First-principles data

Compound  Symmetry  System  Theory  Remark  Ionization energy [eV]
orthorhombic Tm₃AlO₆  Cmc2₁  (110) face  r2SCAN meta-GGA  4f levels left out  5.61
KC2PO4N4H6  Fdd2  (110) surface  r2SCAN meta-GGA  -  6.53
tetragonal DyVO₄  I4₁/amd  (100) face  r2SCAN meta-GGA  4f levels left out  7.59
monoclinic PaOBr₃  C2/m  (201̄) face  r²SCAN+rVV10  -  7.54
tetragonal LiBiMgO₄  P4₁22  (110) face  r²SCAN+rVV10  -  6.46
α-SrTa₂O₆  -  (201) face  r2SCAN meta-GGA  -  6.00
ZnBeS2  I-42d  (102) surface  r²SCAN+rVV10  -  6.56
monoclinic CsCuSc₂S₄  P2/m  (203̄) face  r²SCAN+rVV10  -  4.06
monoclinic Li₅NbO₅  C2/m  (010) face  r2SCAN meta-GGA  -  5.73
Cs2Y2Ti3O10  P-1  (001) surface  r²SCAN+U+rVV10  -  2.82
orthorhombic Be₂SiS₂Br₄  Ibam  (130) face  r2SCAN meta-GGA  -  6.57
rhombohedral GaAlO₃  R3̄  (0001) face  r2SCAN meta-GGA  -  6.77
monoclinic LiVO₂(OH)₂  C2  (100) face  r²SCAN+rVV10  -  7.44
monoclinic Li₇VAs₄  C2/c  (100) face  r²SCAN+rVV10  -  3.81
monoclinic Li₂LuBiTe₄  P2/m  (001) face  r²SCAN+rVV10  -  4.49
LaYSe2F2  R-3m  (01-12) surface  r²SCAN+rVV10  -  5.89